Computed values

We ran PBE on a (10-13)-oriented Cu4RbS4 surface (P-3m1) and found that its work function is 4.26 eV. When GaAcSi (I41md) is calculated with r²SCAN, the net moment is 0.00 μB per atom. We ran r²SCAN on Tl3AsS4 (R3m) and found that its density is 6.24 g/cm³, its energy above competing phases is 18 meV/atom and its cohesive energy is 2.99 eV/atom. In the lab, Tl3AsS4 (Pnma) shows a density of 6.2 g/cm³. We ran r2SCAN+rVV10 on Sn2Ni2La (P4/nmm) and found that its density is 8.18 g/cm³, its energy above competing phases is -11 meV/atom, its cohesive energy is 4.80 eV/atom and its states at Fermi level is 0.62 per eV per atom. We ran r2SCAN on 900 °C-grown Ge with 10^19.85/cm³ Ga doping and 10^20.7/cm³ Sn co-doping (remark: an upper limit) and found that its log10 of the compensating charge per cm³ is 12. We ran r2SCAN (Freysoldt) on HfO2 with an O vacancy on a threefold site next to Ti (Δμ(O) = −2.8 eV) and found that its relaxation energy of the first electron is 1.03 eV, its optical depth of the first electron is 2.87 eV and its binding energy is 0.436 eV. We ran r²SCAN on DyNi2Sb2 (P4/nmm) (remark: 4f moments left out) and found that its net moment is 0.00 μB per atom. We ran r²SCAN on SrO2H2 (Pnma) and found that its net moment is 0.00 μB per atom. We ran PET-MAD corrected by r2SCAN, by classical dynamics on NaAlF4 (Cmcm) (element: Na, temperature: 600, vacancies: 2) (remark: perhaps an upper limit) and found that its log10 of Na's tracer diffusion coefficient (or its upper limit) at 600 K with 2% of its sites empty, in dynamics under a potential corrected by DFT is -6.67 cm²/s. We ran r2SCAN+rVV10 on Ta3N4H (R-3m) and found that its volume is 10.2 Å³ per atom. We ran r²SCAN on TlPd5As (P4/mmm) and found that its density is 11.66 g/cm³, its energy above competing phases is -56 meV/atom, its cohesive energy is 4.01 eV/atom and its states at Fermi level is 0.15 per eV per atom. We ran r2SCAN+rVV10 on HAsO2 (Cmm2) and found that its hole self-trapping energy is 0.23 eV and its depth of the self-trapped hole's level is 1.26 eV.